Computed values

We ran DFT-HSE06 on BeSiN₂ in Pbam and found that its smallest HSE06 direct gap between the first and second conduction bands near the band edge (up to 5 eV) is 1.34 eV.

We ran DFT-HSE06 on GaPO₄ in Pna2₁ and found that its smallest HSE06 direct gap between the first and second conduction bands near the band edge (up to 5 eV) is 1.34 eV.

When Cd₂MgCa₇O₁₀ in Cm (carriers: electrons) is calculated with DFT-HSE06, the smallest HSE06 direct gap between the first and second conduction bands near the band edge (up to 5 eV) is 1.27 eV.

When Sr₂BO₈H₄P in I4̄ is calculated with DFT-HSE06, the smallest HSE06 direct gap between the first and second conduction bands near the band edge (up to 5 eV) is 0.81 eV.

When TaIO₅ in Pm is calculated with DFT-HSE06, the smallest HSE06 direct gap between the first and second conduction bands near the band edge (up to 5 eV) is 1.14 eV.

We ran DFT-HSE06 on Be₂ZnN₂ in P3̄m1 and found that its smallest HSE06 direct gap between the first and second conduction bands near the band edge (up to 5 eV) is 1.64 eV.

When Si2O3Cl2 in I213 is calculated with DFT-HSE06, the smallest HSE06 direct gap between the first and second conduction bands near the band edge (up to 5 eV) is 1.96 eV.

When Po₄O₁₆SeTe₃ in P1 (carriers: electrons) is calculated with DFT-HSE06, the smallest HSE06 direct gap between the first and second conduction bands near the band edge (up to 5 eV) is 0.43 eV.